DFT results

| formula | symmetry | functional | result | experiment |
|---|---|---|---|---|
| TiNb2O3 | P4/mmm | r2SCAN+U | shear modulus 146 GPa; Young's modulus 367 GPa | - |
| Ca₂FeMoO₆ | P1̄, triclinic | r2SCAN+U | density 4.68 g/cm³; energy above competing phases 25 meV/atom | - |
| Mn2Co5Sn | P4/mmm | r2SCAN meta-GGA | energy of formation -0.1 eV per atom | - |
| Mn₃Ge₅ | P4̄n2, tetragonal | r2SCAN meta-GGA | energy of formation 0.0 eV per atom | - |
| barium aluminosilicate | P3̄, trigonal | r2SCAN+rVV10 | density 3.31 g/cm³; energy above competing phases 7 meV/atom; cohesive energy 6.54 eV/atom | BaAl2Si2O8 (barium feldspar, C2/c): density 3.37 g/cm³ |
| Sc₃CoAs₂ | Pnma, orthorhombic | r2SCAN meta-GGA | net moment 0.0 μB per atom | - |
| GdTaO4 | P21/c | HSE06 hybrid DFT | calculated least direct gap 5.46 eV | - |
| Bi₂Po₂Te (100) surface | Pnma, orthorhombic | r2SCAN+rVV10 | ionization potential 4.7 eV | - |
| PdCrSe₃ | P2₁/m, monoclinic | r2SCAN+rVV10 | density 6.66 g/cm³; energy above competing phases 34 meV/atom; cohesive energy 3.82 eV/atom; states at Fermi level 0.26 per eV per atom | - |
| ZrSi₃ | Pmma, orthorhombic | r2SCAN meta-GGA | volume 18 Å³ per atom | - |
| BaMnSbSe₄ | P1̄, triclinic | r2SCAN meta-GGA | net moment 0.0 μB per atom | - |
| NaMn3AlO8 | R-3m | HSE06 hybrid DFT | strongest Raman line above 50 cm⁻¹ in HSE06 639 cm⁻¹; scattering efficiency of the strongest Raman line above 50 cm⁻¹ in HSE06 857.7 10⁻⁹ per cm and steradian; scattering efficiency of all the Raman lines above 50 cm⁻¹, longitudinal ones aside, in HSE06 1718.6 10⁻⁹ per cm and steradian; share of the strongest Raman line in the spectrum's area, in HSE06 50 %; highest vibration at Γ, without the longitudinal shift, in HSE06 675 cm⁻¹ | - |